Simulation summary

DFT-LDA predicts that N_{S} (site 3 of 4) in Ti₂Sn₂S₅Se₃ in Cm (substituted fraction x = 1/10) (remark: doubtful: it includes the strain energy of another functional's geometry) has a ΔE_sub of 1.51 eV.

r²SCAN-L gives In_{Sn} in Au-Cu-Sn compound AuCu₄Sn in F4̄3m (substituted fraction x = 1/4) (remark: doubtful: it includes the strain energy of another functional's geometry) a ΔE_sub of -0.40 eV.

HSE06 hybrid DFT gives Ni_{Al} (next to 10 Al) in La-Mn-Al compound LaMnAl₁₁ in P1̄ (substituted fraction x = 1/22) a ΔE_sub of -1.78 eV.

PET-OMat-S (machine-learned potential) gives Ag substituting for Mg (4-fold site) in Mg3BN3 in P4/mmm (1 in 24) a ΔE_sub of 2.54 eV.

HSE06 hybrid DFT predicts that Cd_{Zn} in barium lanthanum zinc silicide BaLaZn₂Si₂ in P3̄m1 (substituted fraction x = 1/8) (remark: doubtful: it includes the strain energy of another functional's geometry) has a ΔE_sub of 0.36 eV.

r2SCAN meta-GGA predicts that Hf_{Ta} (site 2 of 2) in TaSi₂C₃ in Cm (substituted fraction x = 1/6) has a ΔE_sub of -0.87 eV.

GGA-PBEsol predicts that Sr_{Ba} in Ba-Mg-Au compound BaMgAu in P6̄m2 (substituted fraction x = 1/8) has a ΔE_sub of -0.08 eV.

GGA-PBEsol predicts that Rh_{Pt} (next to 12 Pt) in Pt-Cu compound Pt₇Cu in Fm3̄m (substituted fraction x = 1/28) has a ΔE_sub of -0.07 eV.